{"compound": "hexagonal ordered W0.5Mo0.5Se2", "space_group": "P-6m2, hexagonal", "system": "neutral V_Se center (next to 3 Mo), 24-atom cell", "method": "DFT-LDA", "calculated HOMO-LUMO energy gap ΔEHL [eV]": 0.196}
{"compound": "tetragonal Cu2WS4", "space_group": "P-42m, tetragonal", "system": "sheet, 1 layer", "method": "optB88-vdW", "enthalpy of formation [eV atom⁻¹]": -0.45}